The (001) surface of Li5SbO5 [C2/m] was studied in r2SCAN, where its specific surface energy equals 0.8 J/m^2. Within r2SCAN, a (110)-oriented orthorhombic Ga3ZnLa2 surface [No. 69] is found to have a specific surface energy of 1.1 J/m^2. Within r2SCAN, a (111)-oriented inverse Heusler AlCoFe2 surface is found to have a specific surface energy of 2.4 J/m^2. a (001)-oriented tetragonal Ir2ScB2 surface [No. 139] was studied in r2SCAN, where its specific surface energy equals 2.0 J/m^2. a (2-21)-oriented triclinic WZrO4 surface [No. 2] was studied in r2SCAN, where its specific surface energy equals 1.5 J/m^2. Within r2SCAN, a (211)-oriented tetragonal Ti3Si2 surface [No. 127] is found to have a specific surface energy of 2.1 J/m^2. a (001)-oriented orthorhombic AlZnSbTe surface [No. 25] was studied in r²SCAN+rVV10 (remark: may be polar), where its specific surface energy equals 0.7 J/m^2. Within r²SCAN+rVV10, a (10-1)-oriented triclinic CaAs2P surface [No. 2] is found to have a specific surface energy of 0.7 J/m^2. Within r2SCAN, a (311)-oriented cubic InPtTi6 surface [No. 225] is found to have a specific surface energy of 1.9 J/m^2. Within r2SCAN, a (111)-oriented orthorhombic GaSc2As surface [No. 63] is found to have a specific surface energy of 1.0 J/m^2. Within r²SCAN+rVV10, a (21-30)-oriented hexagonal Rb2Te2 surface [No. 189] (remark: may be polar) is found to have a specific surface energy of 0.3 J/m^2. a (100)-oriented tetragonal MgAg2GeO4 surface [No. 82] was studied in r2SCAN, where its specific surface energy equals 1.0 J/m^2.